Simulation summary

Q: What does r²SCAN give for polar orthorhombic (Pca21) Hf0.5Zr0.5O2 with Ca on 6.25% of the cation sites and Nb on 12.5% of the cation sites (stress-free, one quasi-random Hf13Zr13Nb4Ca2O64 cell) (remark: not checked against measurements)?
A: The bulk modulus K (VRH) is 191 GPa and the polycrystalline shear modulus in the Hill approximation is 101 GPa.

Task: estimate the r²SCAN result for Pca21-phase ZrO2 with aluminum on 6.25% of its cation sites, 1.56% of its O sites vacant to compensate and a further 1.56% vacant without compensation (zero stress, one Zr30Al2O62 special quasirandom structure (SQS)) (remark: not checked against measurements; uncertain, as one strain is very soft).
Answer: bulk modulus K (VRH) 188 GPa and polycrystalline shear modulus in the Hill approximation 84 GPa